Formula  Case  Theory  Remark  Stable charge with the Fermi level at the VBM of amorphous InGaZnO4 [e]  Stable charge with the Fermi level at the CBM of amorphous InGaZnO4 [e]
a Ga vacancy with added 2 H near the interface of amorphous Al2O3 on amorphous InGaZnO4  2.2 Å into the amorphous InGaZnO4 from interface 1  TASK  one site in one model; shallow levels aren't counted; the passivant doesn't stay bonded at the defect; includes a wider rearrangement of the stack  3  -1